First-principles data

| crystal | system | theory | remark | quadrupole coupling C_Q of ⁷¹Ga [MHz] | field-gradient asymmetry η |
|---|---|---|---|---|---|
| a-InGaZnO4 at a low density of 5.24 g/cm³ | Ga atom (neighbours O at 1.83, 1.88 and 1.91 Å; H at 1.58 Å; nearest metal Zn at 2.70 Å; 1.55 Å from the defect) at an O vacancy holding one H (charge +1; as H on metal; the missing O was bonded to 1 In, 1 Ga and 1 Zn; nearest metals Ga at 1.5 Å, Zn at 2.4 Å, In at 3.3 Å, Zn at 3.4 Å and Zn at 3.4 Å) | r2SCAN meta-GGA | such values missed their lab check; a learned potential made the glass; the sign means little, as η is near 1 | 21.2 | 0.96 |